Computed values

Crystal  Symmetry  Case  Method  Remark  Result
wurtzite Al0.83Sc0.17N with La on 4.17% of the cation sites  -  stress-free, one quasi-random Al38Sc8La2N48 cell  PBEsol  -  longitudinal sound speed along c at open circuit 9.02 km/s
bare (100) face of TiN  -  reaction Mo(MeCp)(CO)2(NO) → O* + C8H7MoNO2* (Mo(MeCp)(CO)2(NO) = dicarbonyl(methylcyclopentadienyl)(nitrosyl)molybdenum) at a full inhibitor layer of acetylacetone (enol) (bound by Hacac → C5H7O2* + ½ H2; 3.4 per nm²), less one molecule per cell,, cell footprint 1.78 nm²  optB88-vdW//r2SCAN+rVV10  not checked against measurements; the top may be a constrained point on the way into the layer  transition-state energy (relative to the separated reactants) 0.00 eV; shift of the transition-state energy by the inhibitor (inhibited less uninhibited surface, each at its best site) 2.12 eV
Al-substituted anatase TiO₂ with 4 Al on the Ti sublattice and 2 vacancies on the O sublattice per 8 f.u.  -  most stable ordering identified (P1), optimized at zero stress, undistorted anatase axes labeled so that a ≤ b, single-domain state at 0 K and fixed strain  LDA  the same calculation in r2SCAN+rVV10 missed its lab check; the anatase cell is probably only metastable; the anatase cell is partly reconstructed  mean static permittivity 14.7; static permittivity along a 11.4; static permittivity along b 16.7; static permittivity along c 16.1
the gas-phase ion-pair formation e⁻ + Nb(NH2)5 → Nb(NH2)4⁺ + NH2⁻ + e⁻  -  -  PBE0-D3(BJ)//ωB97X-D3(BJ)  not checked against measurements  thermochemical threshold energy at 0 K 7.72 eV
the reaction Ru(tmm)(CO)3* → Ru(CH2C(CH)CH2)(CO)3* + H* on Ru(0001) precovered with 7.5 H per nm²  -  1.59 nm² cell, tmm: trimethylenemethane  RPBE//rev-vdW-DF2  -  energy of the transition state relative to the gas-phase reactant -0.39 eV; energy of the transition state less that on the clean surface, both relative to the gas 0.09 eV
HBr adsorbed on bare NiSi(010), in the setting Pnma, whose b is the shortest axis  -  coverage 0.89 per nm², intact  r2SCAN+rVV10  the thin slab distorts; the surface is metastable, as it has a lower form; at best metastable, as a reacted form is lower in r2SCAN+rVV10  net Bader charge on the adsorbate 0.03 e; work function change on adsorption -0.48 eV
α-cristobalite SiO2(101) with 4.9 single silanols per nm²  -  band of the bend of OH bonded to Si (2 modes per cell) at the reacting site after the step O-H* + Si(nPr)Cl3 → O-SiCl3* + C3H8, 1.6 nm² cell  rev-vdW-DF2  not checked against measurements; the product may have lower forms; less sure, as it couples to atoms that were held  infrared intensity (per cell, field normal to the surface) 77 km/mol
a-InGaZnO₄ cooled at a rate of 3 × 10¹² K/s  -  O atom (of a hydroxyl; neighbours In at 2.22 Å (which has 6 O), In at 2.25 Å (6 O), Zn at 2.32 Å (5 O); H at 0.976 Å; 0.98 Å from the defect) at interstitial H (charge +1; as a hydroxyl; nearest metals Zn at 2.3 Å, In at 2.7 Å, In at 2.7 Å, In at 2.8 Å and Zn at 3.0 Å), broadened by 1 eV, energy scale aligned to the experimental peak of ZnO  LAK with a full core hole on r2SCAN geometries  such values missed their lab check; a learned potential made the glass  onset of the O K-edge absorption (where the cross-section reaches 0.25 Mb) 533.48 eV; centroid of the O K-edge absorption (over 528 to 548 eV) 538.99 eV; peak energy of the O K-edge absorption (1st of 2 peaks) 535.6 eV; peak energy of the O K-edge absorption (2nd of 2 peaks) 539.4 eV
Si₃N₄(0001) (β phase, NH₂: 6.0 nm⁻², NH: 6.0 nm⁻²)  -  surface N atom (bonded to 2 H, and to C of the adsorbate; accepting an H bond from N; 1.5 Å above the adsorbate-free surface's top heavy atom) beside reacted butanal (turned into C4H10NO (with NH2 from the slab, on Si)), at a coverage of 0.67/nm²  r2SCAN+rVV10  other products may be lower  bond length N-H 1.02 Å; bond length N-C (to the adsorbate) 1.46 Å; hydrogen-bond length from H to its acceptor (accepted from N) 2.28 Å
Al₃Ta  I4/mmm, #139  vacancy on the Al sublattice (VAl), D0_22-ordered, aluminum site at Wyckoff 2b  r²SCAN  -  relaxation volume (256-site supercell) -2.9 Å³; distance from the vacant site to the nearest Ta atom 2.75 Å
gaseous SeH(OtBu)  -  name: (tert-butoxo)hydridoselenium  ωB97X-D3(BJ)  -  Se-H distance (center to ligand) 1.475 Å; Se-O distance 1.788 Å; H-Se-O angle 97 degrees
clean Si(001)-2x1, one subsurface C just under the site  -  reaction BH3(g) → BH2* + H* (dissociative adsorption) at the two atoms of one dimer (bare Si and bare Si), cell cross-section 2.36 nm² parallel to the surface  RPBE//r2SCAN+rVV10  r2SCAN+rVV10 missed its lab check on barriers  activation barrier (from the adsorbed state) 0.14 eV; transition-state energy (relative to the separated reactants) -1.66 eV; reverse barrier 0.10 eV